DFT results

the reaction SiH3CH3* → SiH2CH3* + H* on Ni-terminated δ-Ni2Si(100) (axes b < a < c) precovered with 5.7 Cl per nm² (1.05 nm² cell) was studied in optB88-vdW//rev-vdW-DF2 (remark: the same calculation in rev-vdW-DF2 missed its lab check on clean surfaces' barriers; the saddle is mainly another motion than the bond's breaking), where its activation energy (Ea) relative to the adsorbed reactant state equals 0.44 eV, its transition-state level on the energy profile, with the gas-phase reactant as zero equals -0.97 eV and its TS energy shift, covered minus clean surface, gas-referenced equals 0.48 eV.
Within r2SCAN+rVV10//rev-vdW-DF2, the reaction Hf(CH3)(NH3)Cp2* → Hf(CH3)(NH2)Cp2* + H* on Hf/N-terminated HfN(100) (remark: the same calculation in rev-vdW-DF2 missed its lab check) is found to have an activation energy (Ea) relative to the adsorbed reactant state of 0.72 eV.